| Compound | Space group | System | Theory | Remark | Result |
|---|---|---|---|---|---|
| GeSi5 | P2/c | neutral Ge-on-Si antisite (site 1 of 3), 48-atom cell | r2SCAN | - | average outward breathing displacement of the defect's nearest neighbours 0.039 Å; largest displacement of a host atom 0.042 Å |
| manganese gallium oxide | C2/m, monoclinic | (010)-oriented surface, film 7.5 angstroms in thickness | vdW-DF-cx | not the ground state; doubtful: it includes the strain energy of another functional's geometry | surface energy 1.47 J/m² |
| Sc₂TiZn₆ | P6/mmm, hexagonal | (101̄0)-oriented surface, film 19.2 angstroms in thickness | PBEsol | - | net magnetic moment μ 0.02 Bohr magnetons per atom |
| CaLaN₄ | C2, monoclinic | Hf_Ca, substitution level 1/4 | r2SCAN | - | DOS within ~0.4 eV of E_F 0.484 states/eV per atom |
| IrRhZnSi | F4̄3m, cubic | (110)-oriented surface, film 10.4 angstroms in thickness | BEEF-vdW | doubtful: it includes the strain energy of another functional's geometry | surface energy 1.12 J/m² |
| Ta₂NbVN₄ | P6̄m2, hexagonal | (112̄0)-oriented surface, film 7.2 angstroms in thickness | PBEsol | - | largest single-site spin moment (m_max) 0.815 μ_B |
| nickel monotelluride | R3m, rhombohedral | two-dimensional crystal, 1 layer thick | r2SCAN+D3(BJ) | - | energy of cleavage 0.63 J/m² |
| InAl₂P₂Sb | Imm2, orthorhombic | - | PET-OMat-S (machine-learned potential) | - | incompressibility 61 GPa |
| chalcopyrite silver gallium disulfide | I4̄2d, tetragonal | Ti_Ga, substitution level 1/8 | PBEsol | - | net μ_spin per cell 0.924 μ_B; largest single-site spin moment (m_max) 0.689 μ_B |
| Ti4RhCo | P4/mmm | neutral Rh-on-Co antisite, 24-atom cell | LDA | - | DOS within ~0.4 eV of E_F 0.780 states/eV per atom |
| MgLa₂MoO₆ | C2/m, monoclinic | Sb_Mg, substitution level 1/4 | PBEsol+DMFT | - | maximum dynamically screened moment of a d shell in the paramagnetic state 2.561 μ_B; instantaneous d-shell moment (maximum over sites) 2.788 μ_B |
| BaZnSi | P6₃/mmc, hexagonal | (112̄0)-oriented surface, film 4.3 angstroms in thickness | r2SCAN | - | EA 2.16 eV |